According to r²SCAN+U, LiCoRuO₄ [P4₁22, #91] has a ΔEf of -1.51 eV atom⁻¹.